Simulation summary

Cl3 Si1 in R-3 by HSEsol → theoretical smallest direct gap 6.493 eV, median energy of the optical transitions 11.02 eV
PbZnTe2 in R3m, -1% biaxial strain in the (0001) plane by rSCAN → hole mass (harmonic mean over directions) 0.418 m_e